Calculated properties

With r2SCAN+rVV10, we obtain for hexagonal wurtzite GaN with compensating cation and N vacancies at sublattice site fractions of 4.17% and 4.17% respectively (no external stress, supercell composition Ga₄₆N₄₆, one polar domain) (remark: not checked against measurements) a piezoelectric strain constant d33 of 2.8 pm/V, a piezoelectric strain constant d31 of -2.1 pm/V, a piezoelectric strain constant d15 of -3.9 pm/V and an effective d33,f of a film clamped by its substrate, along c of 1.74 pm/V.
With HSE, we obtain for polar orthorhombic Hf₀.₅Zr₀.₅O₂ (space group 29) with cation-site Ba at 6.25% and compensating O vacancies on 3.12% of the O sublattice (0 GPa, Hf₁₅Zr₁₅Ba₂O₆₂ quasirandom supercell, single configuration, single domain, 1-axis on the long axis, 3-axis on the polarization vector as defined from cubic fluorite) (remark: not checked against measurements) a piezoelectric strain constant d33 of -2.0 pm/V, a piezoelectric strain constant d31 of -3.9 pm/V, a piezoelectric strain constant d32 of -4.5 pm/V, a piezoelectric strain constant d15 of -7.9 pm/V, a piezoelectric strain constant d24 of 4.1 pm/V and an effective d33,f of a film clamped by its substrate, along c of -4.27 pm/V.
With GGA-PBEsol, we obtain for wurtzite GaN doped with 41.7% Sc on the cation sites, with the dopants aligned in continuous columns along the c axis (no external stress, supercell composition Ga₂₈Sc₂₀N₄₈, one polar domain) (remark: the same calculation in r2SCAN+rVV10 missed its lab check) a piezoelectric strain constant d33 of 17.3 pm/V, a piezoelectric strain constant d31 of -6.6 pm/V, a piezoelectric strain constant d15 of -3.3 pm/V and an effective d33,f of a film clamped by its substrate, along c of 9.47 pm/V.
Calculations on wurtzite ZnO with 25% Mg on the cation sublattice (zero stress, one Zn₃₆Mg₁₂O₄₈ special quasirandom structure (SQS), single-domain) with r²SCAN (remark: the same calculation in r2SCAN+rVV10 missed its lab check) yield a piezoelectric strain constant d33 of 13.2 pm/V, a piezoelectric strain constant d31 of -6.2 pm/V, a piezoelectric strain constant d15 of -11.2 pm/V and an effective d33,f of a film clamped by its substrate, along c of 6.63 pm/V.
Calculations on polar orthorhombic Hf₀.₅Zr₀.₅O₂ (space group Pca2_1) with 3.12% of the cations replaced by Ta and 1.56% of the anions replaced by N (0 GPa, Zr₁₆Hf₁₅TaO₆₃N quasirandom supercell, single configuration, single domain, 1-axis on the long axis, 3-axis on the polarization vector as defined from cubic fluorite) with DFT-LDA (remark: not checked against measurements) yield a piezoelectric strain constant d33 of -2.7 pm/V, a piezoelectric strain constant d31 of -1.3 pm/V, a piezoelectric strain constant d32 of -2.3 pm/V, a piezoelectric strain constant d15 of -2.1 pm/V, a piezoelectric strain constant d24 of 8.4 pm/V and an effective d33,f of a film clamped by its substrate, along c of -3.96 pm/V.
Calculations on wurtzite GaN with Sb on 4.17% of the cation sites (stress-free, one quasi-random Ga46Sb2N48 cell, single domain) with DFT-LDA (remark: the same calculation in r2SCAN+rVV10 missed its lab check; functionals disagree widely) yield a piezoelectric strain constant d33 of 1.3 pm/V and an effective d33,f of a film clamped by its substrate, along c of 0.68 pm/V.
With HSE, we obtain for polar orthorhombic (Pca21) HfO₂ with Te on 3.12% of the cation sites (0 GPa, Hf₃₁TeO₆₄ quasirandom supercell, single configuration, single domain, 1-axis on the long axis, 3-axis on the polarization vector as defined from cubic fluorite) (remark: not checked against measurements) a piezoelectric strain constant d33 of -1.3 pm/V, a piezoelectric strain constant d31 of -4.1 pm/V, a piezoelectric strain constant d32 of -1.3 pm/V, a piezoelectric strain constant d15 of -3.3 pm/V, a piezoelectric strain constant d24 of 5.4 pm/V and an effective d33,f of a film clamped by its substrate, along c of -2.80 pm/V.
With r2SCAN+rVV10, we obtain for wurtzite AlN with Ge on 12.5% of the cation sites and compensating vacancies on 4.17% of the cation sites (stress-free, one quasi-random Al40Ge6N48 cell, single domain) (remark: this method missed its lab check) a piezoelectric strain constant d33 of 5.3 pm/V, a piezoelectric strain constant d31 of -2.1 pm/V, a piezoelectric strain constant d15 of -2.9 pm/V and an effective d33,f of a film clamped by its substrate, along c of 4.10 pm/V.
Calculations on polar orthorhombic Hf₀.₅Zr₀.₅O₂ (space group Pca2_1) with 12.5% of the cations replaced by Ga and 12.5% by Nb (0 GPa, Hf₁₂Zr₁₂Ga₄Nb₄O₆₄ quasirandom supercell, single configuration, single domain, 1-axis on the long axis, 3-axis on the polarization vector as defined from cubic fluorite) with r2SCAN+rVV10 (remark: not checked against measurements; uncertain, as one strain is very soft; functionals disagree widely) yield a piezoelectric strain constant d33 of -2.4 pm/V.
Calculations on wurtzite Al0.67Sc0.33N with Gd on 2.08% of the cation sites (stress-free, one quasi-random Al31Sc16GdN48 cell, single domain) with DFT-LDA (remark: the same calculation in r2SCAN+rVV10 missed its lab check) yield a piezoelectric strain constant d33 of 34.2 pm/V, a piezoelectric strain constant d31 of -12.2 pm/V, a piezoelectric strain constant d15 of -2.7 pm/V and an effective d33,f of a film clamped by its substrate, along c of 15.55 pm/V.
With HSE, we obtain for wz-AlN with Sc on 25% of all cation sites, ordered into alternate cation layers along c (no external stress, supercell composition Al₃₆Sc₁₂N₄₈, one polar domain) a piezoelectric strain constant d33 of 11.1 pm/V, a piezoelectric strain constant d31 of -4.3 pm/V, a piezoelectric strain constant d15 of -3.1 pm/V and an effective d33,f of a film clamped by its substrate, along c of 7.03 pm/V.
Calculations on polar orthorhombic (Pca21) ZrO₂ with Ti on 6.25% of the cation sites (0 GPa, Zr₃₀Ti₂O₆₄ quasirandom supercell, single configuration, single domain, 1-axis on the long axis, 3-axis on the polarization vector as defined from cubic fluorite) with r2SCAN+rVV10 (remark: not checked against measurements) yield a piezoelectric strain constant d33 of -3.3 pm/V, a piezoelectric strain constant d31 of -6.8 pm/V, a piezoelectric strain constant d32 of -3.8 pm/V, a piezoelectric strain constant d15 of -6.2 pm/V, a piezoelectric strain constant d24 of 7.7 pm/V and an effective d33,f of a film clamped by its substrate, along c of -5.95 pm/V.